According to SevenNet-l3i5 (machine-learned potential), TiNbO<sub>4</sub> [Pmn2<sub>1</sub>] (-2.4% biaxial strain in the (100) plane) has a strain energy E<sub>s</sub> of 12.70 meV/atom and a mean biaxial stress (tension positive) of -7.328 GPa.
According to MACE-MPA-0 (machine-learned potential), Y₄Pd₄AlBi [P4/m] (+1.5% [100] uniaxial strain) has a strain energy E<sub>s</sub> of 0.780 meV/atom and a σ (uniaxial, tension positive) of 0.733 GPa.
According to PBE+D3(BJ), W<sub>3</sub>MoS<sub>8</sub> [P-6m2] (-2.25% biaxial strain in the (0001) plane, other dimensions held) has a strain energy E<sub>s</sub> of 17.33 meV/atom and a mean biaxial stress (tension positive) of -7.431 GPa.
According to PET-OMAD-S (machine-learned potential), Ba<sub>2</sub>ZrTiO<sub>6</sub> [P4/mmm] (-1.2% uniaxial strain along [100]) has a strain energy E<sub>s</sub> of 1.535 meV/atom and a σ (uniaxial, tension positive) of -3.057 GPa.
At the SevenNet-0+D3(BJ) (machine-learned potential) level, Ga<sub>4</sub>Se<sub>3</sub>S [P3m1] (+1% biaxial strain in the (0001) plane) shows a strain energy E<sub>s</sub> of 1.405 meV/atom and a mean biaxial stress (tension positive) of 0.923 GPa.
At the MACE-MPA-0+D3(BJ) (machine-learned potential) level, GaAl<sub>2</sub>B<sub>2</sub>As<sub>5</sub> [Imm2] (-3% uniaxial strain along [100]) shows a strain energy E<sub>s</sub> of 5.229 meV/atom and a σ (uniaxial, tension positive) of -2.886 GPa.
At the PBEsol level, Al<sub>3</sub>As<sub>2</sub>Sb [P3m1] (-1.5% uniaxial strain along [1-100]) shows a strain energy E<sub>s</sub> of 1.671 meV/atom and a σ (uniaxial, tension positive) of -1.400 GPa.
At the PET-OMAD-S (machine-learned potential) level, Ta<sub>2</sub>O<sub>5</sub> [Pmmn] (+0.75% uniaxial strain along [010]) (remark: doubtful) shows a strain energy E<sub>s</sub> of 0.575 meV/atom and a σ (uniaxial, tension positive) of 1.824 GPa.